## clean (001) surface of germanium with 2×1 periodicity, reaction SiCl4(g) → SiCl3* + Cl* (dissociative adsorption; the two halves go to neighbouring atoms of two dimers in one row) at whichever two nearby dimer atoms give the lowest path (bare Ge and bare Ge), A = 2.56 nm² per surface cell
RPBE//r2SCAN+rVV10 results
remark: r2SCAN+rVV10 missed its lab check on barriers; a lower path may exist
transition-state energy relative to the adsorbed state: 0.61 eV
transition-state energy relative to the separated reactants: 0.89 eV
reverse activation energy: 1.47 eV
overall energy barrier (largest rise from any state to a later one): 0.89 eV

## α-quartz SiO2(0001) at a coverage of 9.7 F nm⁻², etch step (*O)SiF3 + ClF3(g) → *OClF2 + SiF4(g) (ClF3 breaking the last Si-O back bond; once the site has reacted with 1 HF), simulation cell of 1.44 nm²
RPBE//r2SCAN+rVV10 results
remark: r2SCAN+rVV10 missed its lab check on barriers; a higher saddle may lie on the way; a lower path may exist; the saddle covers only a later part of the step
intrinsic activation barrier (referenced to the adsorbed reactants): 2.54 eV
transition-state energy relative to the separated reactants: 2.74 eV
largest forward energy span between any two states of the reaction profile, including desorption: 2.74 eV

## Si(100)-(2×1), with one H on each dimer atom, etch step Br2(g) → Br (on a further Si and a further Si) + Br (on a further Si), with the surface's Si-Si parted (the first reaction of Br2 near the Si-Si back bond of (*Si)2SiBr2; once the site has reacted with 1 HBr), 1.18 nm² cell
HSE06-D3(BJ)//r2SCAN+rVV10 results
remark: r2SCAN+rVV10 missed its lab check on barriers; a lower path may exist; another bond may react more easily
intrinsic activation barrier (referenced to the adsorbed reactants): 0.57 eV
transition-state energy relative to the separated reactants: 0.11 eV
reverse activation energy: 0.86 eV
overall energy barrier (largest rise from any state to a later one): 0.57 eV

## β-Si3N4(0001) with NH2 at 6.0 × 10¹⁴ cm⁻² and NH at 6.0 × 10¹⁴ cm⁻², reaction N-H* + AlHMe2 → N-AlMe2* + H2 (first ligand exchange), in-plane supercell area of 1.50 nm²
rev-vdW-DF2//r2SCAN+rVV10 results
remark: r2SCAN+rVV10 missed its lab check on barriers
transition-state energy above the adsorbed reactants: 1.12 eV
transition-state energy relative to the separated reactants: -0.37 eV
reverse barrier height measured from the adsorbed product state: 0.79 eV